stishovite (silicon dioxide) (space group P4₂/mnm), (1 1 0) face, 8.9 Å film; rVV10; ionisation energy: 7.83 eV; vs experiment: SiO2 (amorphous): ionisation energy = 9.4 eV
Cu₃In₂AlO₆ (1 0 0) (space group C2/m), 7.1 Å film; DFT-LDA; E_vac − E_CBM: 5.81 eV